Calculated properties

| compound | case | theory | remark | log10(k$_{rev}$/s⁻¹) at 300 °C, per site at unit coverages |
|---|---|---|---|---|
| N$_2$_ads → 2 N_ads on Rh(211) (NH precoverage = 9.4 nm⁻²) | simulation cell of 1.07 nm² in the surface plane | harmonic transition-state theory on r²SCAN+rVV10//rev-vdW-DF2 | the same calculation in rev-vdW-DF2 missed its lab check on clean surfaces' barriers; the layer rearranges into a higher form than its reference, and a lower one may exist; the barrier may be too high, as the path starts above the reactants' lowest state; the slab's lower magnetic state isn't used | 4.3 |